crystal & case & functional & remark & result \\
\hline
SrTiO$_3$–SrZrO$_3$ perovskite superlattice with (110) orientation & m = 3 and n = 1 cation layers, stress σ = 0, P21 & HSE06 on r2SCAN+rVV10 geometries & not checked against measurements & calculated band gap 3.84 eV \\
α-cristobalite SiO2(101) with 2.4 OSiMe3 and 2.4 OH per nm² & Ni atom (in C10H10Ni; bonded to 8 C) of reacted NiCp2 (turned into C11H13Ni (with CH3 from the slab, on Si)), coverage 0.61 per nm² & PBEsol ΔSCF on r2SCAN+rVV10 geometries & its lab check passed, but had no case like this; one of several forms of this termination; its calibration, in a metal, may not carry over; other products may be lower; less sure for a transition metal in a compound & core-level Ni 2p3/2 binding energy (from the vacuum level of the adsorbate-free surface, calibrated to one measured line) 858.40 eV \\